At the linear response in PBEsol level, NaSrBe2Ge2 (space group P63/mmc) shows a λ$_{e}$-ph of 0.48.
According to DFT (r2SCAN), tetragonal Hf$_{2}$GaSbTe$_{2}$ (space group P$\bar{4}$m2) has a room-temperature resistivity of 42.3 μΩ cm.